When CaSF (C2/m, no. 12) (in the BaSF lattice) is calculated with HSE06, the calculated direct band gap is 2.715 eV. We ran SevenNet-0 (machine-learned potential) on TiN (P-62m, no. 189) (in the TiO lattice) and found that its lowest Γ-point phonon frequency excluding acoustic modes (imaginary reported as negative) is 99.84 cm⁻¹. When Lu₂CS (P6₃/mmc, no. 194) is calculated with HSE06, the lowest Γ-point phonon frequency excluding acoustic modes (imaginary reported as negative) is 49.92 cm⁻¹. We ran MN12-SX on B₂PAs (Pmc2₁, no. 26) ((001)-plane biaxial strain: +2.4%) and found that its calculated band gap is 1.3 eV. We ran HSE06 on CaNiLiGa (R3m) (on the lattice of SrNiLiGa) and found that its lowest Γ-point phonon frequency excluding acoustic modes (imaginary reported as negative) is 108.5 cm⁻¹. When BaCu2InSn (I-4m2) is calculated with HSE06, the atomic volume is 24 Å3/atom. When ordered Bi₂S₀.₅Se₂.₅ (C2/m, no. 12) is calculated with HSE06, the atomic volume is 31 Å3/atom. When Ga₂Al₂PN₃ (P3m1, no. 156) is calculated with r2SCAN, the atomic volume is 13 Å3/atom. We ran PBEsol on monoclinic ZnWO₄ ([010] axis strained uniaxially by -1%) and found that its E_strained − E_unstrained is 0.493 meV atom⁻¹ and its uniaxial stress σ (positive in tension) is -1.459 GPa. We ran PBE0 on ordered In₀.₇₅Ga₀.₂₅P₀.₇₅Sb₀.₂₅ (R3m, no. 160) and found that its calculated direct band gap is 1.371 eV. We ran BEEF-vdW on TlBiS2 (R3m) (on the lattice of TlBiSe2) (remark: without LO-TO splitting) and found that its highest optical phonon frequency at Γ is 216 cm⁻¹. When ordered Mg₀.₄Cd₀.₄Hg₀.₂Se₀.₂Te₀.₈ (Cm, no. 8) is calculated with r2SCAN, the lowest Γ-point phonon frequency excluding acoustic modes (imaginary reported as negative) is 20.96 cm⁻¹. We ran PBEsol on Ti₂WB₆ (R-3m, no. 166) and found that its electronic density of states near the Fermi level (within about 0.2 eV) is 0.255 states/eV per atom, its modulus of rigidity (Hill average) is 251.5 GPa, its Hill Young's modulus EH is 588.1 GPa, its elastic constant C11 is 673.9 GPa, its elastic constant C12 is 107.9 GPa and its elastic constant C13 is 156.9 GPa. When Na₂PtS₂ (Cmc2₁, no. 36) is calculated with PET-OMat-S (machine-learned potential), the atomic volume is 21 Å3/atom. We ran HSE06 on MgZr3Pt2CuAl2 (Amm2) and found that its calculated band gap is 0.0 eV. We ran MGGAC on B₂S₃ (Cmc2₁, no. 36) (+1% [100] uniaxial strain, lateral dimensions fixed) and found that its calculated band gap is 3.0 eV. In the lab, unstrained B2S3 (phase not stated) shows a band gap of 3.7 eV. When Tl2In2BrCl5 (P1) is calculated with r2SCAN, the calculated band gap is 2.2 eV. We ran r2SCAN on Mg2Cd3SSe4 (R3m) (-0.75% biaxial strain in the (0001) plane) and found that its cell parameter a is 4.212 angstrom, its unit-cell edge length c is 52.39 angstrom, its ρ is 4.540 g/cm^3, its mean nearest-neighbour (NN) spacing is 2.575 angstrom, its shortest bond length from Mg to its first coordination sphere is 2.523 angstrom and its largest Mg–ligand distance in the first coordination shell is 2.573 angstrom. When AlYPd₂ (P4/mmm, no. 123) is calculated with LDA (remark: doubtful), the electronic density of states near the Fermi level (within about 0.2 eV) is 0.498 states/eV per atom and the Fermi velocity averaged over the Fermi surface is 5.309 10⁵ m/s. When alpha-Zn₂V₂O₇ ((001)-plane biaxial strain: +2%) is calculated with r²SCAN0, the calculated direct band gap is 5.255 eV. When CoInO₄ (P2₁/c, no. 14) is calculated with LDA, the calculated band gap is 0.0 eV. We ran PET-MAD-S 1.6 (machine-learned potential) on HfZr3GeSi (C2) and found that its modulus of rigidity (Hill average) is 73.37 GPa, its Hill Young's modulus EH is 181.1 GPa, its max. Γ phonon freq. (computed cell) is 304.6 cm⁻¹, its alloy formation enthalpy from the I422 parent compounds Hf₄GeSi and Zr₄GeSi is 2.529 meV atom⁻¹, its Poisson's ratio (Voigt–Reuss–Hill average) is 0.234 and its polycrystalline longitudinal elastic wave velocity vl is 5.205 km s⁻¹. When RuPSe (P2₁/c, no. 14) ((001)-plane biaxial strain: +0.75%) is calculated with r2SCAN, the largest P–ligand distance in the first coordination shell is 2.410 angstrom and the lattice strain perpendicular to the (001) planes is -0.312 %. When Cd₂ZnSeSTe (Imm2, no. 44) is calculated with r2SCAN, the max. Γ phonon freq. (computed cell) is 276.8 cm⁻¹ and the alloy formation enthalpy from the I-4m2 parent compounds Cd₂ZnS₂Te and Cd₂ZnSe₂Te is 3.138 meV atom⁻¹. When HfTiCu (P4/mmm, no. 123) is calculated with PBEsol, the enthalpy of formation is -0.1 eV atom⁻¹. When KSbTe2 (P4mm) is calculated with PBEsol, the ρ is 4.494 g/cm^3, the mean nearest-neighbour (NN) spacing is 2.967 angstrom, the cell parameter a is 4.418 angstrom and the mean K-site bond distance (CN = 6) is 3.540 angstrom. When ordered Ga₀.₂In₀.₈P₀.₄As₀.₆ (Imm2, no. 44) ((001)-plane biaxial strain: +2%) is calculated with r2SCAN (remark: without LO-TO splitting), the highest optical phonon frequency at Γ is 317 cm⁻¹. We ran PET-OMat-S (machine-learned potential) on TaCdAg (P4/nmm, no. 129) and found that its enthalpy of formation is 0.1 eV atom⁻¹. We ran MACE-MPA-0 (machine-learned potential) on Sr₃SiO (Imma, no. 74) and found that its enthalpy of formation is -1.4 eV atom⁻¹. When GaPOS₃ (P1, no. 1) ([001] axis strained uniaxially by -1.2%) is calculated with evGW@r²SCAN, the calculated band gap is 5.4 eV. When Ba₄Sr₂Te₃S₃ (Cm, no. 8) is calculated with HSE06, the average bond length from S to its 6 closest atoms is 3.256 angstrom and the average bond length from Te to its 6 closest atoms is 3.372 angstrom. When CuAlSi2O6 (R32) is calculated with HSE06, the calculated band gap is 3.1 eV.